V5W2Ir in I4/mmm / DFT-r2SCAN / mean Bader charge (V) 0.72 e / mean Bader charge (W) -0.77 e / mean Bader charge (Ir) -2.06 e